Calculated properties

- orthorhombic Cd2 Hg3 S3 Se2 in Imm2: DFT (PBEsol) mean atomic volume 26.4 Å3/atom
- Co2HfSi2 in I4/mmm: DFT (r2SCAN) mean atomic volume 13.1 Å3/atom